DFT results

orthorhombic ZrTaO$_3$F$_3$ in Pnma, #62 by r2SCAN+rVV10 -> crystallographic density D$_x$ 4.90 g/cm³, energy above the convex hull of competing phases 51 meV atom⁻¹, energy of cohesion 6.78 eV per atom
orthorhombic Sm$_3$SbO$_7$ in Cmcm, #63 by r2SCAN -> crystallographic density D$_x$ 7.36 g/cm³, energy above the convex hull of competing phases -66 meV atom⁻¹
monoclinic Pb$_3$TiO$_5$ in P2$_1$, #4 by r2SCAN -> crystallographic density D$_x$ 7.66 g/cm³, energy above the convex hull of competing phases 32 meV atom⁻¹, energy of cohesion 4.97 eV per atom
orthorhombic lutetium tungstate by r2SCAN -> crystallographic density D$_x$ 5.29 g/cm³, energy above the convex hull of competing phases -5 meV atom⁻¹, energy of cohesion 6.75 eV per atom